Calculated properties

Compound & Symmetry & Case & Method & Remark & Result \\
\hline
monoclinic ZrO2 & - & pair made of hydrogen at an interstitial site and tantalum at the zirconium position (H_i–Ta_Zr), lowest-energy structure taken separately for each charge & HSE & the pair may not be bound; not checked against measurements & relaxation volume of the defect with charge +2, electron chemical potential at the VBM -2.6 Å3; relaxation volume in charge state +2 with the Fermi level at the conduction band minimum -3.7 Å3; rate of change of the formation energy with equibiaxial tensile strain in (001), charge +2, Fermi level at the top of the valence band 81 meV/%; dE_f/dε (uniaxial stress ∥ [100], tensile ε > 0, q = +2, EF = E_VBM) 77 meV/% \\
fluorinated monoclinic HfO2(-111), with 18.3 F per nm² & - & surface Hf atom (bonded to 3 O and 5 F, and to N of the adsorbate; 1.6 Å below the adsorbate-free surface's top heavy atom) beside intact adsorbed Zr(NMe2)4, coverage 0.76 per nm² & r2SCAN ΔSCF on r2SCAN+rVV10 geometries & its lab check passed, but had no case like this; the surface is metastable, as it has a lower form; a bond of the surface opens; less sure for a transition metal in a compound & Hf 4f7/2 XPS shift due to initial-state effects, measured from the substrate's own peak 1.20 eV \\
bare Ni(111) & - & ordered monolayer of the thiol C12H23F3S (R-SH → RS* + ½ H2, R = 12,12,12-trifluorododecyl) & rev-vdW-DF2 & not checked against measurements; a small difference, which magnifies errors & reaction energy per additional molecule as coverage goes from 3.21 to 3.85 nm⁻² (negative if favourable) -2.1 eV; reaction energy per additional molecule as coverage goes from 3.85 to 4.81 nm⁻² (negative if favourable) -2.7 eV \\
theta-Al2O3 & C2/m, No. 12 & pair made of an aluminum vacancy and gallium at the aluminum position (V_Al–Ga_Al), charge -2, spin 1/2, on the Al site with 4 O at a mean 1.77 Å and the Al site with 4 O at a mean 1.77 Å, about C1 symmetry, nucleus: O with 4 Al at 1.80 to 2.04 Å, 2.6 Å from the atom with the most spin & HSE & - & ¹⁷O hyperfine coupling (Axx + Ayy + Azz)/3 -7.43 MHz; anisotropic ¹⁷O hyperfine coupling constant b (A∥ = a + 2b) -5.95 MHz; ¹⁷O nuclear quadrupole coupling e²Qq/h -0.95 MHz; quadrupolar asymmetry parameter ηQ 0.56; atomic spin population (Voronoi partitioning) 0.031 electrons; l = 0 projected spin population in the atom's PAW sphere 0.001 electrons \\
Al3Ni & Pnma & interstitial O next to a vacancy of Ni & PBEsol + defect scattering theory & not checked against measurements & isotropic average of the dilute-limit defect resistivity per at.% 36.9 μΩ cm per at.% \\
SiO2(101) (α-cristobalite, 4.9 single silanols/nm²) & - & band of the Si-O stretch of O bonded to Hf and Si (mixed with the Hf-O stretch of O bonded to Hf and Si; O-C stretch of CH3 bonded to O; one mode per cell) at the reacting site before the step O-Hf(OMe)3* + H2O → O-Hf(OH)(OMe)2* + MeOH (earlier: Hf(OMe)4 monomer binds at O-H and loses OMe as MeOH), cell area 1.6 nm² & r2SCAN+rVV10 & - & mean length of the bonds involved in the stretch 1.603 Å; longitudinal interatomic force constant (Cartesian IFC) of the bond 27.4 eV/Å²; band composition (share of the assigned motion) 54 % \\
amorphous In-Ga oxide (In:Ga = 1:5) & - & 17 O atoms (those within 4 Å of the defect) at an O vacancy holding one H (charge -1; as H on metal; the missing O was bonded to 1 In and 2 Ga; nearest metals Ga at 1.7 Å, In at 1.9 Å, Ga at 2.1 Å, Ga at 3.1 Å and Ga at 3.6 Å) & r²SCAN & not checked against measurements; a learned potential made the glass; metals trap two of the electrons, and in HSE06 such forms are almost never as stable as charge +1; without the cell's charged background, about 0.2 eV higher per unit of positive charge & average initial-state O 1s core-level binding energy shift relative to the same atoms in the defect-free structure -0.13 eV \\
reaction Ru(hfac)2(CO)2* → Ru(CF3C(O)CC(CF3)O)(hfac)(CO)2* + H* on Ru(0001) precovered with 3.8 CO per nm² & - & 1.59 nm² cell, hfac: hexafluoroacetylacetonate & optB88-vdW//rev-vdW-DF2 & the same calculation in rev-vdW-DF2 missed its lab check on clean surfaces' barriers; the barrier may be too high, as the path starts above the reactants' lowest state; any barrier to entering the layer is left out & transition-state level on the energy profile, with the gas-phase reactant as zero -1.92 eV \\
gas-phase abstraction step Al(CH3CH(CH3)O)(CH3)2 + Br → Al(CH3CH(CH2)O)(CH3)2 + HBr & - & - & r2SCAN-D4//ωB97X-D3(BJ) & - & heat of reaction ΔH at 298 K 43.5 kJ/mol \\
Mo(CO)6 adsorbed on Ge(100)-(2×1), with one OH and one H on each dimer, and every OH on the same side of the row & - & coverage 0.78 per nm², intact & rev-vdW-DF2//r2SCAN+rVV10 & not checked against measurements & ΔE_ads (negative means binding) -0.49 eV \\
cubic diamond (C) & - & pair made of hydrogen at an interstitial site and a substitutional magnesium atom (H_i–Mg_C), charge +1, spin 1, about C3v symmetry, nucleus: C with 3 C at 1.47 to 1.53 Å and 1 Mg at 1.83 Å, with the most spin, mean of 3 alike & PBEsol on HSE06 geometries & - & A_iso(¹³C) 15.1 MHz; anisotropic ¹³C HFC A_aniso (A∥ = A_iso + 2A_aniso) 20.8 MHz; atomic spin population (Voronoi partitioning) 0.338 electrons \\
zincblende GaP & F-43m, No. 216 & tungsten at the gallium position (W_Ga), charge +1, spin 1, about Td symmetry, nucleus: P with 4 Ga at 2.35 to 2.37 Å, 4.54 Å from the atom with the most spin, mean of 12 alike & HSE & - & atomic spin population (Voronoi partitioning) 0.004 electrons; PAW-sphere p spin population of the atom 0.002 electrons \\